r2SCAN predicts that vacant O site near the boundary between non-crystalline HfO₂ and non-crystalline In₂O₃ (z = 3.7 Å into a-In₂O₃ (z = 0 at interface 1), bonding neighbors: 3 In) (remark: one site in one model; shallow levels aren't counted; a lower structure may be missing) has an only stable charge state within the gap of amorphous In₂O₃ of 2 e.